crystal; space group; system; functional; remark; result
Ru(0001) surface with a monolayer of hydrogen adsorbed at fcc hollow sites; -; "N atom (in C12H33HfN4, which has no bond to the surface; bonded to H, 2 C and Hf) of reacted Hf(NEtMe)4 (turned into C12H33HfN4 (with H from the slab, with no bond to the surface)), θ = 0.63 nm⁻²"; r2SCAN on r2SCAN+rVV10 geometries; other products may be lower; initial-state Bader charge of N (no core hole) -1.23 e
corundum (Al2O3); -; complex formed by an Al vacancy and Ca incorporated on the Al sublattice, charge -3, spin 1/2, about C1 symmetry, nucleus: Al with 6 O at 1.82 to 1.97 Å, 3.86 Å from the atom with the most spin; PBEsol on HSE06 geometries; the sign means little, as η is near 1; ²⁷Al CQ -2.39 MHz
monoclinic (P21/c) Hf0.5Zr0.5O2 with Y on 6.25% of the cation sites and P on 6.25% of the cation sites; -; stress-free, one quasi-random Hf14Zr14Y2P2O64 cell; r2SCAN+rVV10; -; "monoclinic β angle 99.9 deg; volume per cation site 35.29 Å³"
Ti2AlN (titanium aluminum nitride); P63/mmc, #194; interstitial C, most stable site, C takes a site of N and pushes that atom out, C next to 6 Ti, host N displaced off the lattice sites, C taken from diamond; RPBE on rescaled r2SCAN geometries; "not checked against measurements; the lowest interstitial has a host atom off its site, which may take a high barrier to reach; in the undisturbed crystal it would dissolve less, bind to vacancies more strongly and perhaps move faster"; E_sol (no ZPE) 0.45 eV
a single B adatom on bare MgO(100); -; -; transition-state theory on r2SCAN+rVV10; this method missed its lab check on barriers; "hopping rate per path in the easiest direction at 25 °C 1.5e-09 s⁻¹; hopping rate per path in the easiest direction at 100 °C 3.5e-05 s⁻¹; hopping rate per path in the easiest direction at 250 °C 3.5 s⁻¹; hopping rate per path in the easiest direction at 400 °C 2100 s⁻¹"
2×1-reconstructed Ge(001), otherwise H-terminated; -; "reaction Si2H6(g) → SiH3* + SiH3* (dissociative adsorption; SiH3 goes to the Ge atom and SiH3 to the Sn atom) at neighbouring atoms of two dimers in one row (bare Ge and bare Sn), 2.56 nm² supercell"; transition-state theory on HSE06-D3(BJ)//r2SCAN+rVV10; "r2SCAN+rVV10 missed its lab check on barriers; a lower path may exist"; "lg(r/s⁻¹) per free surface site, gas → TS, 1 Torr, 300 °C 0.7; lg(r/s⁻¹) per free surface site, gas → TS, 1 Torr, 400 °C 0.8; lg(r/s⁻¹) per free surface site, gas → TS, 1 Torr, 500 °C 0.9; log k (base 10, s⁻¹) referenced to the adsorbed state, T = 300 °C 6.0; log k (base 10, s⁻¹) referenced to the adsorbed state, T = 400 °C 6.9; log k (base 10, s⁻¹) referenced to the adsorbed state, T = 500 °C 7.5"
HfSiO4; I41/amd; Al on Si's site next to B on Si's site, charge -1, spin 1/2, about Cs symmetry; HSE06; -; "total aluminum spin population 0.00 electrons; total boron spin population -0.01 electrons; total hafnium spin population -0.02 electrons; total oxygen spin population 1.03 electrons; total silicon spin population 0.00 electrons"
zincblende GaAs; F-43m, #216; complex formed by an As vacancy and Zn incorporated on the Ga sublattice, charge +1, spin 1/2, about Cs symmetry, nucleus: As with 4 Ga at 2.45 to 2.46 Å, 6.19 Å from the atom with the most spin; DD-PBE0 on HSE06 geometries; this charge is never the stable one; atomic spin population (Voronoi partitioning) 0.013 electrons